[HSE06] cubic Y2O3, substitutional Au impurity at the Y site, substitutional on Wyckoff letter d (multiplicity 24), surrounded by 6 oxygen atoms averaging 2.28 Å away (remark: spin-orbit coupling matters here, and is left out; less sure for a partly filled d or f shell; the carriers may be the host's own; a charge may not be stable; the host's gap may be too narrow): (2-/4-) defect level above the top of the valence band = 5.21 eV, (2-/4-) defect level below the bottom of the conduction band = 0.45 eV
[HSE06] wurtzite AlN, B–Be defect pair (B_Al–Be_Al), ground-state structure at each charge state q (remark: not checked against measurements): (0/-) defect level above the top of the valence band = 1.47 eV, pressure coefficient of ε(0/-1) − EV = -16 meV/GPa, pressure coefficient of the depth of the (0/-1) charge transition level below the conduction band edge = 60 meV/GPa
[r2SCAN] monoclinic ZrO2 (space group #14), substitutional Au impurity at the Zr site, total magnetic moment 1 μB for q = -4 and 0 μB for q = -5 (remark: it has rearranged away from the named sites; one charge is never the lowest (negative U); an unsure charge correction; this method missed its lab check): (4-/5-) defect level above the top of the valence band = 3.19 eV, (4-/5-) defect level below the bottom of the conduction band = 0.96 eV
[DD-r2SCAN] sapphire (Al2O3), Si–H defect pair (Si_Al–H_i), spin-polarized, total moment 1 μB at charge state +1 and 0 μB at charge state 0, not the lowest-energy structure but a metastable one at charge state +1 (remark: one charge is never the lowest (negative U)): (+/0) defect level above the top of the valence band = 5.17 eV, (+/0) defect level below the bottom of the conduction band = 4.98 eV
[r2SCAN+rVV10] Ta_Mo in free-standing monolayer 2H-MoS2 under 2% biaxial compressive strain (remark: such values missed their lab check): (0/-) defect level above the top of the valence band = 0.51 eV, (0/-) defect level below the bottom of the conduction band = 1.52 eV, (0/-1) transition level referenced to vacuum = -5.59 eV
[DD-r2SCAN] wurtzite BeO, B–F defect pair (B_Be–F_O), ground-state structure at each charge state q (remark: not checked against measurements): (0/-) defect level above the top of the valence band = 8.93 eV, pressure coefficient of ε(0/-1) − EV = 34 meV/GPa, pressure coefficient of the depth of the (0/-1) charge transition level below the conduction band edge = 17 meV/GPa
[HSE06] beta-Ga2O3 (space group #12), Ti–vacancy defect pair (Ti_Ga–v_O), CN(Ga site) = 6 O at 2.00 Å on average, CN(O site) = 3 Ga at 1.87 Å on average, total moment 1 μ_B in the +2 charge state and 0 μ_B in the +1 charge state, using the metastable structure of the +2 charge state (remark: one charge is never the lowest (negative U); the pair isn't bound at some charges): (2+/+) defect level above the top of the valence band = 1.65 eV, (2+/+) defect level below the bottom of the conduction band = 2.56 eV
[HSE06] β-Si3N4 (space group P63/m), C on Si's site next to C on Si's site, net spin 1 μB at charge -1 and 0 μB at charge -2, in a metastable form at charge -1 (remark: one charge is never the lowest (negative U)): (-/2-) defect level above the top of the valence band = 1.41 eV, (-/2-) defect level below the bottom of the conduction band = 4.35 eV
[HSE06] diamond (C), B–Sn defect pair (B_C–Sn_C), ground-state structure at each charge state q: (+/0) defect level above the top of the valence band = 1.28 eV, pressure coefficient of ε(+1/0) − EV = 5 meV/GPa, pressure coefficient of the depth of the (+1/0) charge transition level below the conduction band edge = 0 meV/GPa
[DD-r2SCAN] diamond cubic Si (space group Fd-3m), Al on Si's site next to Pt on Si's site, in its lowest form at each charge: (+/0) defect level above the top of the valence band = 0.34 eV, pressure coefficient of ε(+1/0) − EV = -2 meV/GPa, pressure coefficient of the depth of the (+1/0) charge transition level below the conduction band edge = -15 meV/GPa
[r2SCAN+rVV10 with HSE06 band edges] ordered Ga0.5Al0.5Sb (space group #115), substitutional Cl impurity at the Sb site, alloy with ordered site occupancies (remark: spin-orbit coupling matters here, and is left out; a charge may not be stable): (0/-) defect level above the top of the valence band = 1.05 eV, (0/-) defect level below the bottom of the conduction band = 0.04 eV
[HSE06] alpha-quartz SiO2, C–vacancy defect pair (C_Si–v_O), spin-polarized, total moment 0 μB at charge state -2 and 1 μB at charge state -3, not the lowest-energy structure but a metastable one at charge state -2 (remark: it has rearranged away from the named sites; an unsure charge correction): (2-/3-) defect level above the top of the valence band = 7.49 eV, (2-/3-) defect level below the bottom of the conduction band = 0.34 eV